DFT-PBE run on C2NbV (P4/mmm) finished: elastic constant C13 = 120.9 GPa, elastic constant C33 = 643.3 GPa, elastic constant C44 = 175.5 GPa, polycrystalline Poisson's ratio ν (Hill average) = 0.219, isotropic aggregate V_P = 9.148 km/s, polycrystalline transverse sound velocity = 5.487 km/s